A substitutional S impurity at the N site (SN) in WC-type WN (1/18 substitution) was studied in PBEsol, where its substitution energy equals 2.03 eV.

Within LDA, a substitutional Sb impurity at the Ge site (SbGe) in ordered Ge0.125Si0.875 (space group R3m, no. 160) (1/4 substitution) is found to have a substitution energy of 0.95 eV.

Within MACE-MPA-0 (machine-learned potential), a substitutional Ga impurity at the Sn site (GaSn) in ordered Sn0.2Si0.8C (space group P3m1, no. 156) (1/4 substitution) is found to have a substitution energy of -1.34 eV.

Ge substituting for Si in Cr3Si (space group Pm-3n) (1 in 8) was studied in PET-OMat-S (machine-learned potential), where its substitution energy equals 0.89 eV.